According to DFT (r2SCAN), YNb3O6 (P6322, No. 182) has a ρ_calc of 5.94 g/cm3, a ΔE vs. competing phases of 22 meV per atom and a cohesive energy of the solid of 7.01 eV/atom.
At the an optimally tuned hybrid (PBE-based) level, Al6F19 (P1) shows a tuned fraction of short-range exact exchange of 48.3 % and a spread of the Wannier function used for tuning of 0.52 Å².
At the DFT (r2SCAN) level, RuO2 (P42/mnm) shows a modulus of rigidity (G) of 109 GPa and an elastic modulus (E) of 288 GPa.
According to r2SCAN+rVV10, 1T-TiS2 (P-3m1) has a sliding barrier ΔE_slide of 3.26 meV/Å² and an interlayer sliding barrier (at the harder gap if there are two) of 3.26 meV/Å².
At the DFT (r2SCAN) level, PdSi2 (Pa-3, No. 205) shows a ρ_calc of 5.31 g/cm3, a ΔE vs. competing phases of 379 meV per atom, a cohesive energy of the solid of 4.44 eV/atom and a density of states at the Fermi level of 0.44 per eV per atom.
At the DFT (PBEsol) level, La10Al2N5 (P4/mmm, No. 123) shows a magnetization M of 0.00 μB/atom.
According to DFT (LDA), the (010) surface of MoIrPt7 (Fmm2) has a work function of 5.76 eV.
At the hybrid DFT (HSE06) level, lizardite-1T (Mg3Si2O5(OH)4) shows a calculated direct gap E_g^dir of 6.28 eV.
At the r2SCAN, initial state alone level, RbSiF5 (Cm, No. 8) (element: Si) shows a mean Si 2p3/2 core-electron binding energy (CEBE) neglecting final-state effects of 97.70 eV and a span of 2p3/2 core-level energies over all silicon sites without final-state effects of 1.83 eV.
According to r2SCAN+rVV10, the (131) TiGeSe3 surface (Fddd, No. 70) has a surface energy of 0.35 J/m2.
According to DFT (r2SCAN), Ca2SnSe3 (C2/c, No. 15) has a r2SCAN-calculated ε_inf of 8.09.
According to DFT (r2SCAN), Ca2SnTe3 (I4/mmm) has a ρ_calc of 4.92 g/cm3, a ΔE vs. competing phases of 14 meV per atom and a cohesive energy of the solid of 3.73 eV/atom.
At the DFT (r2SCAN) level, the (113) Sc2ZrGe3 surface (Cmcm, No. 63) shows a work function of 4.12 eV.
At the r2SCAN+rVV10 level, As4TeSe5 (Cm) shows a volume per atom of 25.2 A^3/atom.
At the DFT (r2SCAN) level, CsCu6O8 (Pmmm) (remark: the magnetic order is undecided) shows a magnetization M of 0.03 μB/atom.
At the r2SCAN, averaged at 300 K, over all directions level, CaGeO3 garnet shows an average effective mass of holes of 7.80 m₀.